Calculated properties

formula  space group  theory  remark  result
monoclinic Na2 Ni1 O6 Os1  P2_1/c, no. 14  r2SCAN+U  -  hole effective mass along the a axis 2.8 mₑ; effective mass of holes in the b direction 2.9 mₑ; mh* (⊥ ab plane) 4.7 mₑ
mullite-type Bi2Ga2Al2O9  -  DFT (r2SCAN)  -  average Bader volume per Bi atom 20.2 Å^3; average Bader volume per Ga atom 8.5 Å^3; average Bader volume per Al atom 3.2 Å^3; average Bader volume per O atom 13.6 Å^3
tetragonal Ag2 Au1 Zn1  I4/mmm, no. 139  DFT (r2SCAN)  metallic, and in good metals electrons carry most of the heat  B/G 4.90; speed of longitudinal sound waves 3.48 km/s; transverse acoustic velocity 1.39 km/s; mean sound velocity vm 1.58 km/s; θD 185 K; minimum lattice thermal conductivity 0.54 W/(m·K)
orthorhombic Co2 K2 Pd1 Se4  Fmmm, no. 69  DFT (r2SCAN)  -  net spin moment 0.00 μ_B/atom
RaO  Fm-3m  DFT (r2SCAN)  -  rigidity modulus 32.3 GPa; Young's modulus 83.5 GPa; Poisson coefficient 0.29; calculated density 8.54 g/cm3; incompressibility K 67.5 GPa; AU 0.05
Cu3PS4  P-43m  DFT (r2SCAN)  -  shortest P–S distance 2.10 angstrom; shortest Cu–S distance 2.28 angstrom
tetragonal Cu1 Ni2 Rh1  P4/mmm, no. 123  DFT (r2SCAN)  -  elastic modulus c11 348 GPa; elastic modulus c12 116 GPa; elastic modulus c13 176 GPa; elastic modulus c33 258 GPa; elastic modulus c44 143 GPa; elastic modulus c66 81.9 GPa
orthorhombic Cu1 Fe1 Y2  Amm2, no. 38  DFT (r2SCAN)  -  shortest Fe–Cu distance 2.46 angstrom; shortest Y–Cu distance 2.98 angstrom; shortest Y–Fe distance 2.99 angstrom